First-principles data

At the HSE06 level, Cu6GeWS8 (space group F-43m, #216) shows a N_v*K* for holes (HSE06) of 4.2, a smallest eigenvalue of the HSE06 hole effective mass tensor of 1.21 m_0, a HSE06 hole effective mass along the heaviest direction of 1.21 m_0, a minimum vertical separation between the two highest valence bands near the VBM (HSE06) of 0.02 eV, an assured hole Fermi surface complexity factor (HSE06) of 4.2 and an assured DOS mass m_d* for holes from HSE06 of 3.14 m_0.
According to r²SCANh, Mg6SiO8 (space group Fm-3m, #225) has a volume of 9.5 Å3/atom.
At the r2SCAN level, Sc3CO2 (space group Immm) shows a mass density of 4.28 g/cm3, a ΔE vs. competing phases of -47 meV/atom, a cohesive energy of 6.79 eV atom⁻¹ and a N(E_F) of 0.22 per eV per atom.
At the HSE06 level, Al2TeSe2 (space group I41md, #109) shows a calculated minimum direct band gap of 3.40 eV and a calculated electronic band gap E_g with SOC included of 3.14 eV.
At the r2SCAN level, Ta2WRe (space group Fm-3m) shows a net spin moment of 0.00 μ_B/atom.
At the r²SCAN+U level, olivine CoLiAsO4 shows a mass density of 4.45 g/cm3 and a ΔE vs. competing phases of 6 meV/atom.
According to r2SCAN, SnPdRh (space group Pnma, #62) has a formation energy of -0.46 eV atom⁻¹.
According to r²SCAN+rVV10, an Al3AgAs2Te2(0 0 1) slab (space group P-4m2, #115) has an ionization potential (IP) of 4.66 eV.
According to r²SCAN+rVV10 with independent particles and HSE06's gap, at long wavelengths, InS (space group P63/mmc) has a static birefringence Δn (IPA) of 0.128 and an independent-particle refractive index in the long-wavelength limit of 2.55.
At the r²SCANh level, BiNdO2Cl2 (space group P4mm, #99) shows a volume of 18.6 Å3/atom.
At the r²SCAN+rVV10 level, corundum-type In2S3 shows a phonon thermal conductivity κ_ph in the direction where it is highest, from the Boltzmann equation with r2SCAN at 300 K of 4.73 W/mK.
Experiment gives SiC (P63mc) a band gap of 3.3 eV (2H). According to G0W0@r²SCAN, 2H-SiC (space group P63mc, #186) has a G0W0 onset of fast impact ionisation for electrons of 8.82 eV, a calculated G₀W₀ bandgap E_g entering the impact ionisation rates of 3.52 eV, an onset energy of fast impact ionization for holes (G0W0) of 7.3 eV and a one-shot GW lifetime of electrons 15 eV above the bottom of the conduction band of 1.02 fs.
According to phonons alone in PBEsol, with the spins held in order, at 300 K, Mn2LaGe2 (space group I4/mmm, #139) (remark: relaxed again to a volume 9% smaller than its try's) has a phonon-limited electron mean free path at 300 K of 1.7 nm and an electron-phonon resistivity ρ_e-ph at T = 300 K of 201.26 μΩ-cm.
According to r²SCAN+rVV10, CdAgSb (space group F-43m, #216) has a shear elastic modulus of 13 GPa and an elastic modulus of 36 GPa.
According to r2SCAN, MgZr8 (space group C2/m) has a K_0 of 87 GPa.
According to r2SCAN, Ca5P3O12 (space group P63/m, #176) has a net spin moment of 0.00 μ_B/atom.
At the r2SCAN level, the (100) surface of rock-salt CaTe (space group Fm-3m) shows a surface energy γ of 0.35 J/m^2.
At the r2SCAN level, AlMn6Si (space group C2/m, #12) shows a K_0 of 96 GPa.
At the phonons alone in r²SCAN, at 300 K level, RbIn2As2 (space group C2/m) shows a conduction-electron mean free path at 300 K calculated with r2SCAN plus any correction for spin-orbit interaction of 7.0 nm and a r2SCAN electron-phonon resistivity at 300 K, SOC-corrected where applicable of 64.01 μΩ-cm.
According to r2SCAN, VTiB2 (space group Amm2, #38) has a calculated band gap of 0.00 eV.
According to r2SCAN, SnZnCu2Te2Se2 (space group C2, #5) has a shear elastic modulus of 25 GPa and an elastic modulus of 66 GPa.
According to time-dependent r²SCAN, Ni3Y2Si5 (space group Ibam, #72) has a TDDFT principal electron energy-loss peak position of 18.6 eV.
At the Boltzmann equation in r²SCAN level, Al2CS (space group I-42d, #122) shows a relative coherence contribution to the lattice thermal conductivity at 300 K (BTE, r2SCAN) of 0.40 %, a max-to-min anisotropy ratio of the phonon thermal conductivity at 300 K from r²SCAN BTE calculations of 1.12, a smallest principal value of the lattice thermal conductivity tensor at 300 K from the Boltzmann transport equation with r²SCAN of 62.20 W/mK, an average frequency-normalised phonon broadening at 300 K at the r2SCAN level of 0.3 % and an average lattice thermal conductivity at 300 K (r2SCAN) of 64.62 W/mK.
Experiment gives ScSb (Fm-3m) a cohesive energy of 774 kJ/mol (heats of formation). At the r2SCAN level, rock-salt ScSb (space group Fm-3m, #225) shows a mass density of 5.44 g/cm3, a ΔE vs. competing phases of -209 meV/atom, a cohesive energy of 4.41 eV atom⁻¹ and a N(E_F) of 0.14 per eV per atom.
According to r²SCAN+rVV10, VNa3O4 (space group Pmn21, #31) has a volume of 14.5 Å3/atom.
At the r²SCAN+rVV10 level, CrVO4-type InPO4 shows a shear elastic modulus of 59 GPa and an elastic modulus of 148 GPa.
At the r2SCAN level, ordered In1.5Ga0.5O3 (space group Ia-3, #206) shows an ion-clamped dielectric constant (r²SCAN) of 4.28.
According to r2SCAN, V2NbB4 (space group Immm, #71) has a volume of 9.1 Å3/atom.
At the r²SCAN+rVV10 level, a Nb3Te4(12-30) slab (space group P63/m, #176) shows a surface energy γ of 0.78 J/m^2.
At the the Boltzmann equation for a metal (r²SCAN, scaled by Ziman's formula, with PBEsol's spin-orbit correction) level, GaRhTa (space group Pnma, #62) (spin-orbit: if heavy) shows a r2SCAN Ziman electron-phonon resistivity at 77 K, SOC-corrected where applicable of 21.21 μΩ-cm.
According to G0W0@r²SCAN, Nb2HfC3 (space group P-3m1, #164) has an inelastic lifetime τ of 2 eV electrons in the G0W0 approximation of 7.8 fs, an electron inelastic mean free path λ at 2 eV in the G0W0 approximation of 3.8 nm, an electron inelastic mean free path λ at 5 eV in the G0W0 approximation of 1.6 nm, a G0W0 hole lifetime at 2 eV of 12.9 fs and an inelastic mean free path (IMFP) of 2 eV holes from G₀W₀ of 9.7 nm.
According to Boltzmann equation in r²SCAN+U, LiNbO3-type ULiO3 has a mean relative phonon linewidth at 300 K (r2SCAN+U) of 22.7 %.